{"formula": "Ge2 Si1 Sn1", "sg": "I-42d", "case": "(1 0 1) surface", "xc": "r2SCAN", "surface energy [J/m²]": 1.07}
{"formula": "Ba1 Ca1 Cu4 O8", "sg": "Cmmm", "xc": "r2SCAN", "theoretical least direct gap [eV]": 1.24}